- alpha-quartz SiO2, vacant silicon site next to a substitutional fluorine impurity at the oxygen site (Va_Si–F_O), charge -3, atom: F with 1 Si at 1.58 Å, part of the defect: r2SCAN ΔSCF (remark: such values missed their lab check, which had only other elements; an unsure alignment) F 1s BE shift referenced to the fluorine-on-oxygen defect with charge +1 -6.01 eV, F 1s initial-state CLS vs. F_O (q = +1) -6.20 eV
- m-HfO2, substitutional sulfur impurity at the oxygen site next to a substitutional fluorine impurity at the oxygen site (S_O–F_O), charge +1, on the O site with 3 Hf at 2.04 to 2.14 Å, atom: F with 3 Hf at 2.19 to 2.32 Å, 5 O at 2.47 to 2.71 Å and 1 S at 2.65 Å, part of the defect: r2SCAN ΔSCF (remark: such values missed their lab check, which had only other elements) F 1s BE shift referenced to the fluorine-on-oxygen defect with charge +1 -0.54 eV, F 1s initial-state CLS vs. F_O (q = +1) -0.38 eV, final-state component of the F 1s CLS (vs. F_O with q = +1) -0.16 eV
- amorphous Al2O3 with 7.2 OH per nm², F atom (bonded to Si; F-Si 1.69 Å; one of 3 alike) of intact adsorbed SiF4, coverage 0.90 per nm²: HSE06 ΔSCF on r2SCAN+rVV10 geometries (remark: not checked against measurements; one small patch, and a learned potential made the glass; the surface is metastable, as it has a lower form; a bond of the surface opens) F 1s binding energy shift relative to F bonded to Si in gas-phase SiF4 -3.49 eV